| compound | space group | functional | bulk elastic modulus [GPa] |
|---|---|---|---|
| cesium gold telluride Cs3AuTe2 | C2/c | r²SCAN+rVV10 | 13 |
| tungsten beryllium boride W2BeB3 | Pmm2 | DFT (PBEsol) | 306 |
| lithium radium fluoride LiRaF3 | Pm-3m | DFT (r2SCAN) | 76 |
| cadmium gold oxide CdAu2O4 | I41/a | DFT (r2SCAN) | 123 |
| chalcopyrite ZnSiAs2 | - | DFT (r2SCAN) | 77 |
| dysprosium tantalum oxide DyTaO4 | P2/c | DFT (r2SCAN) | 165 |
| Pd2CuZn intermetallic | Fm-3m | DFT (r2SCAN) | 170 |
| Al5C3N | P63mc | DFT (r2SCAN) | 176 |